First-principles data

Calculations on a Pb substitutional on Cd (Pb_Cd) in chalcopyrite As2CdGe (substituted fraction x = 1/8) with r²SCAN+rVV10 yield a substitution energy E_sub of 1.5 eV. Calculations on a P substitutional on Zn (P_Zn) in TeZn (space group F-43m) (substituted fraction x = 1/16) with OFR2 (remark: doubtful: it includes the strain energy of another functional's geometry) yield a substitution energy E_sub of 3.6 eV. With PBEsol+D3(BJ), we obtain for a Sb substitutional on S (Sb_S) (site 3 of 3) in AgCsS3Te (space group P21/c) (substituted fraction x = 1/12) (remark: doubtful: it includes the strain energy of another functional's geometry) a substitution energy E_sub of 2.2 eV. With DFT (r2SCAN), we obtain for a Br substitutional on Se (Br_Se) (4-fold site) in LaMo6Se8 (space group R-3) (substituted fraction x = 1/16) a substitution energy E_sub of 0.1 eV. With PET-OMat-S (machine-learned potential), we obtain for Mn substituting for Cu in Hf4Ir3Cu (space group Pmm2) (1 in 4) a substitution energy E_sub of 0.9 eV. With PET-OMat-S (machine-learned potential), we obtain for a Cd substitutional on Bi (Cd_Bi) in BiLa2O2 (space group I4/mmm) (substituted fraction x = 1/5) a substitution energy E_sub of 0.7 eV. Calculations on a Se substitutional on As (Se_As) in AlAs2Ga2P (space group Cm) (substituted fraction x = 1/10) with DFT-PBEsol (remark: doubtful: it relaxed to a cell whose proportions differ from the given one's by over 8%) yield a substitution energy E_sub of 0.4 eV. With DFT (r2SCAN), we obtain for Co substituting for Rh (site 1 of 3) in Sr2LaRh4Sb3 (space group C222) (1 in 12) (remark: doubtful: it includes the strain energy of another functional's geometry) a substitution energy E_sub of 1.0 eV. With DFT-PBEsol, we obtain for Li substituting for Ga in V6IrGa (space group Pm-3) (1 in 4) a substitution energy E_sub of 2.4 eV. Calculations on an Au substitutional on Pt (Au_Pt) in H5K3Pt (space group P4/mbm) (substituted fraction x = 1/4) with SCAN (remark: doubtful: it includes the strain energy of another functional's geometry) yield a substitution energy E_sub of 2.4 eV. Calculations on an Ag substitutional on Hg (Ag_Hg) in ordered Mg0.25Hg0.75Te (space group P-43m) (substituted fraction x = 1/12) with DFT (LDA) (remark: doubtful: it includes the strain energy of another functional's geometry) yield a substitution energy E_sub of 0.6 eV. Calculations on a K substitutional on Zr (K_Zr) in scheelite-type O4SiZr (substituted fraction x = 1/4) with PET-OMat-S (machine-learned potential) yield a substitution energy E_sub of 12.0 eV. Calculations on a Pt substitutional on Ti (Pt_Ti) in L12 Rh3Ti (substituted fraction x = 1/8) with BEEF-vdW yield a substitution energy E_sub of 2.5 eV. With DFT-PBEsol, we obtain for Cd substituting for Cu in AgCuInGaSe4 (space group I-4) (1 in 4) a substitution energy E_sub of 0.2 eV. Calculations on a Ge substitutional on P (Ge_P) (next to 3 Al and 1 In) in Al5InN3P3 (space group P3m1) (substituted fraction x = 1/12) with DFT-PBEsol (remark: doubtful) yield a substitution energy E_sub of 1.7 eV. With DFT (r2SCAN), we obtain for V substituting for Ti in TiNb2Ga4 (space group I4/mmm) (1 in 4) a substitution energy E_sub of 1.1 eV.